Computed values

MVS predicts that trigonal CdSnS₂ (P-3m1) has a calculated band gap of 0.36 eV.
r2SCAN gives tetragonal Sn₂NiPd (P4mm) ((001) biaxial strain, ε = +3%) a density of states within about 0.2 eV of the Fermi level of 0.407 states/eV per atom, a mean Fermi velocity of 5.727 10⁵ m/s, an energy relative to the unstrained cell of 18.34 meV/atom and a mean in-plane stress, positive in tension of 5.173 GPa.
HSE06+D3 gives monoclinic Sr₂SOCl₂ (C2) a calculated band gap of 3.55 eV.
HISS gives monoclinic TaVSe₄ (P2/c) a spin polarisation near the Fermi level of 72.68 % and a largest spin moment on one atom of 1.959 μB.